First-principles data

Calculations on initially bare Ru(0001), after adsorbing 4.0 O per nm² (0.76 nm² cell) with r2SCAN+rVV10 (remark: from a provisional projection) yield an initial-state average ICOHP of the back bonds to Ru left unbroken, for surface Ru that gains 1 added O neighbors of -1.57 eV and an ICOHP_avg,after of retained Ru–Ru back bonds for surface Ru coordinated by 1 added O of -1.46 eV.